First-principles data

When orthorhombic Na₂TlInBr₄ (sodium thallium indium bromide) [No. 74] is calculated with DFT-LDA (remark: doubtful: it includes the strain energy of another functional's geometry), the formation energy per atom is -1.37 eV per atom.
When NbCo2Fe [P4/mmm] is calculated with DFT (PBEsol) (remark: not the ground state), the elastic tensor component C12 is 157.6 GPa, the elastic tensor component C13 is 190.0 GPa, the elastic tensor component C33 is 303.1 GPa, the elastic tensor component C44 is 109.9 GPa, the maximum atom-resolved spin moment is 2.663 μB and the magneto-crystalline anisotropy energy per atom (positive values indicate an easy axis) is -0.002 meV per atom.
When orthorhombic Sn₃SiC [No. 46] is calculated with PET-OMAD-S (machine-learned potential), the lowest ω_opt(Γ) (< 0 if imaginary) is 14.09 cm-1.
We ran MEAM (force field) on hexagonal Co-Al compound CoAl₃ [No. 194] (+1.5% [0001] uniaxial strain) and found that its total energy per atom referenced to zero strain is 1.755 meV per atom and its stress along the uniaxial loading direction (positive for tension) is 2.575 GPa.